First-principles data

compound & symmetry & system & method & remark & result \\
\hline
Cu$_2$HgIn$_2$Se$_5$ & Cm, monoclinic & - & GGA-PBEsol & without LO-TO splitting & highest zone-center phonon frequency 220 cm⁻¹ \\
In$_2$AlGaTe$_4$ & C2, monoclinic & - & PET-MAD-S 1.6 (machine-learned potential) & doubtful: it relaxed to a cell whose proportions differ from the given one's by over 8% & volume 33.2 Å³ per atom \\
Mo$_2$C & Pnnm, orthorhombic & - & GGA-PBEsol & - & density of states within about 0.2 eV of the Fermi level 0.560 states/eV per atom; Drude plasma energy (mean over directions) 6.086 eV; resistivity times mean free path, ρλ (mean over directions) 7.588 10⁻¹⁶ Ω m² \\
CdZn$_4$SeTe$_4$ & R3m, rhombohedral & - & r²SCAN & - & mean electron effective mass 0.12 electron masses \\
CaAlSi & Cmcm, orthorhombic & - & GGA-PBEsol & - & formation energy -0.38 eV per atom \\
Nb$_3$Te$_2$ & I4/mmm, tetragonal & (001) plane strained biaxially by -1% & r2SCAN+rVV10 & - & computed band gap 0.00 eV \\
BaLu$_2$O$_4$ & Cmcm, orthorhombic & - & GGA-PBEsol & - & volume 14.7 Å³ per atom \\
SrAgGaGe$_2$ & I$\bar{4}$m2, tetragonal & - & r²SCAN & - & volume 21.7 Å³ per atom \\